Computed values

MACE-MPA-0 (machine-learned potential) run on Sr2PdCuAs2 (space group P-6m2) (remark: without LO-TO splitting) finished: highest Γ-point phonon frequency = 183 cm⁻¹
PET-OMat-S (machine-learned potential) run on monoclinic CaV₃O₈ (space group C2/m) (remark: without LO-TO splitting) finished: highest Γ-point phonon frequency = 939 cm⁻¹
SevenNet-l3i5 (machine-learned potential) run on tetragonal HfTi₃C₂N₂ (space group P4mm) (remark: without LO-TO splitting) finished: highest Γ-point phonon frequency = 654 cm⁻¹
MACE-MPA-0 (machine-learned potential) run on Sc2ZrIn (space group I4/mmm) (remark: without LO-TO splitting) finished: highest Γ-point phonon frequency = 180 cm⁻¹
PBEsol run on tetragonal Cs₂IrClBr₅ (space group I4mm) (remark: without LO-TO splitting) finished: highest Γ-point phonon frequency = 303 cm⁻¹
PET-OMat-S (machine-learned potential) run on Ru5PdGa6 (space group Immm) (remark: without LO-TO splitting) finished: highest Γ-point phonon frequency = 232 cm⁻¹
PET-MAD-S 1.6 (machine-learned potential) run on monoclinic Tl₂HfBr₂I₄ (space group C2/m) (remark: without LO-TO splitting) finished: highest Γ-point phonon frequency = 198 cm⁻¹
MACE-MPA-0 (machine-learned potential) run on hexagonal HfAuIn (space group P-6m2) (remark: without LO-TO splitting) finished: highest Γ-point phonon frequency = 183 cm⁻¹
MEAM (force field) run on hexagonal Co₅Ni (space group P-62m) (remark: without LO-TO splitting) finished: highest Γ-point phonon frequency = 295 cm⁻¹
MACE-MPA-0 (machine-learned potential) run on hexagonal Y₂Fe₃Al (space group P6₃/mmc) (remark: without LO-TO splitting) finished: highest Γ-point phonon frequency = 273 cm⁻¹
rVV10 run on monoclinic Ti₂Pt₃Se₁₀ (space group C2/m) (remark: without LO-TO splitting) finished: highest Γ-point phonon frequency = 282 cm⁻¹
PBEsol run on monoclinic Ti₈C₃N₂ (space group C2/m) (remark: without LO-TO splitting) finished: highest Γ-point phonon frequency = 711 cm⁻¹
MACE-MPA-0 (machine-learned potential) run on La2RhPdGe4 (space group Amm2) (remark: without LO-TO splitting) finished: highest Γ-point phonon frequency = 224 cm⁻¹
PBEsol run on trigonal Ni₂AuInSb (space group P3m1) (remark: without LO-TO splitting) finished: highest Γ-point phonon frequency = 240 cm⁻¹
PBEsol run on ZnAlSbTe (space group R3m) (remark: without LO-TO splitting) finished: highest Γ-point phonon frequency = 320 cm⁻¹
PBEsol run on monoclinic Fe₂CoPt₃ (space group P2/m) (remark: without LO-TO splitting) finished: highest Γ-point phonon frequency = 253 cm⁻¹